Calculated properties

Na2PtO3 (#12) by PBE -> magnetic moment per atom 0.00 μB/atom
Zr2WSn (#216) by r²SCAN -> magnetic moment per atom 0.00 μB/atom
Li2Lu2FeO5 (P21/m) by r2SCAN+U -> magnetic moment per atom 0.00 μB/atom
LuTi2Ga4 (#139) by r²SCAN -> magnetic moment per atom 0.00 μB/atom
ordered NbSe1.5S0.5 (#156) by r2SCAN+D4 (remark: the magnetic order is undecided) -> magnetic moment per atom 0.29 μB/atom
kusachiite (Bi2CuO4) by r²SCAN -> magnetic moment per atom 0.00 μB/atom
VFe2B2 (#25) by r²SCAN (remark: the magnetic order is undecided) -> magnetic moment per atom 0.00 μB/atom
Bi2O3 (#114) by r²SCAN -> magnetic moment per atom 0.00 μB/atom
TlSc2AsSe2 (#164) by rev-vdW-DF2 -> magnetic moment per atom 0.00 μB/atom
Ca5Ti2N6 (#8) by r²SCAN -> magnetic moment per atom 0.00 μB/atom
Mn5NiRhPd (#123) by r²SCAN -> magnetic moment per atom 1.70 μB/atom
NbSiSb (P4/nmm) by r²SCAN -> magnetic moment per atom 0.00 μB/atom
TiV(BO3)2 (#148) by r2SCAN+U -> magnetic moment per atom 0.30 μB/atom
ScZrRuAl (#216) by PBE -> magnetic moment per atom 0.00 μB/atom
Cr2ReO6 (#136) by r2SCAN+rVV10 -> magnetic moment per atom 0.78 μB/atom
Ho3AlS6 (#146) by r²SCAN (remark: 4f moments left out) -> magnetic moment per atom 0.00 μB/atom
Ta10Ir3Si3N2 (P-62m) by r²SCAN -> magnetic moment per atom 0.00 μB/atom
LiCu2AuF8 (P-1) by r²SCAN -> magnetic moment per atom 0.00 μB/atom
Na5CuO2S (P4/mmm) by r2SCAN+rVV10 -> magnetic moment per atom 0.00 μB/atom
BaThS5 (#47) by r²SCAN -> magnetic moment per atom 0.00 μB/atom
Ba5PtTlGe (#69) by PBE -> magnetic moment per atom 0.00 μB/atom
Si2Te3I2 (C2/m) by r2SCAN+D4 -> magnetic moment per atom 0.00 μB/atom
PtHgGa (#129) by r²SCAN -> magnetic moment per atom 0.00 μB/atom
MgI2O8 (#3) by r²SCAN -> magnetic moment per atom 0.00 μB/atom